Computed values

Formula & Case & Functional & Mean separation of the defect's silicon atom from 4 neighbouring nitrogen atoms [Å] \\
\hline
GaN & Si dopant on a Ga site neighboring a Mn dopant on a Ga site, charge 0, Cs symmetry & RPBE at r²SCAN's lattice & 1.776 \\